First-principles data

With DFT (PBEsol), we obtain for RbSn₂PCl₆ (P4/mmm, no. 123) a near-Fermi-level density of states (DOS, window half-width ≈ 0.2 eV) of 1.391 states/eV per atom.
With PET-OMat-S (machine-learned potential), we obtain for NbRuRhCo (Pmmm, no. 47) a cell volume per atom of 14 Å³ per atom.
With PET-MAD-S 1.6 (machine-learned potential), we obtain for Hg₃S₂Se (I-4m2, no. 119) (remark: without LO-TO splitting) a highest Γ-point phonon frequency of 239 cm⁻¹.
Calculations on ordered Ge₀.₇Si₀.₃ (R3m, no. 160) (under an applied pressure of 2 GPa) with DFT (PBE) yield a lattice constant a of 3.967 Å, a unit-cell edge length c of 48.53 Å, a density of 4.463 g/cm3, an average distance from each atom to its closest neighbor of 2.410 Å, a min. Ge–1NN distance of 2.406 Å and a maximum first-shell bond length around germanium of 2.468 Å.
Calculations on demicheleite-(I) (BiSI) (Pnma) with DFT-LDA yield a conduction-band effective mass of 0.26 m₀.
Calculations on Li₂AuSn (F-43m, no. 216) ((111) in-plane biaxial strain of +2.4%) with DFT (PBEsol) yield a calculated band gap of 0.0 eV.
With DFT (PBEsol), we obtain for ZrOS (P-4m2) a heat of formation of -2.1 eV/atom.
Calculations on γ-Co₂SiO₄ ((001) in-plane biaxial strain of +1%) with DFT (PBE) yield a net magnetic moment μ of 0.9 μB/atom.